1. KTlSn2O3 (P2_13, #198): r²SCAN net magnetic moment μ 0.00 μB per atom
2. Cs3Al12O5N9 (P-42m, #111): r2SCAN+rVV10 net magnetic moment μ 0.00 μB per atom
3. Sc5Ge4 (P41212): r²SCAN net magnetic moment μ 0.00 μB per atom
4. FeO(NO3) (Pna2_1, #33): r2SCAN+U+rVV10 net magnetic moment μ 0.00 μB per atom
5. Na2(BH4)Br (I4_1/a, #88): r2SCAN+rVV10 net magnetic moment μ 0.00 μB per atom
6. MoAlSi (Fdd2, #43): r²SCAN net magnetic moment μ 0.00 μB per atom
7. NaBaB3O6 (C2221): r²SCAN net magnetic moment μ 0.00 μB per atom
8. TbNi2Si2 (I4/mmm, #139): r²SCAN (remark: 4f moments left out) net magnetic moment μ 0.00 μB per atom
9. CsC9 (P6/mmm): r²SCAN net magnetic moment μ 0.00 μB per atom
10. La3Lu2Al3O12 (Ia-3d, #230): r²SCAN net magnetic moment μ 0.00 μB per atom
11. Ti3BeGe4Sb2 (Cmcm, #63): r²SCAN net magnetic moment μ 0.00 μB per atom
12. Rh3Bi2 (C2/m): r2SCAN+rVV10 (remark: the magnetic order is undecided) net magnetic moment μ 0.00 μB per atom
13. Pb6Bi3Nb5Se19 (Amm2, #38): r2SCAN+rVV10 net magnetic moment μ 0.00 μB per atom
14. dibarium ferrite (Ba2Fe2O5) (Cccm, #66): r2SCAN+U net magnetic moment μ 0.00 μB per atom
15. Sm2Zr2O5SeS (I4mm, #107): r²SCAN (remark: 4f moments left out) net magnetic moment μ 0.00 μB per atom
16. Ti3B8O6N8 (P-3, #147): r²SCAN net magnetic moment μ 0.00 μB per atom
17. Sr2SbO2(PO4) (P2_1, #4): r²SCAN net magnetic moment μ 0.00 μB per atom
18. CaAcSi2 (Amm2, #38): r²SCAN net magnetic moment μ 0.00 μB per atom
19. Sc2Ge2O7 (Fd-3m): HSE06 net magnetic moment μ 0.00 μB per atom
20. lanthanum rhodate (LaRhO3) (Pnma, #62): r²SCAN net magnetic moment μ 0.00 μB per atom
21. Mg4InAsTe4 (Cmc21): HSE06 net magnetic moment μ 0.00 μB per atom
22. CsInAs (Immm, #71): r2SCAN+rVV10 net magnetic moment μ 0.00 μB per atom
23. MgVRuIr (F-43m, #216): r²SCAN net magnetic moment μ 0.00 μB per atom
24. WSi2O7 (P42212): r²SCAN net magnetic moment μ 0.00 μB per atom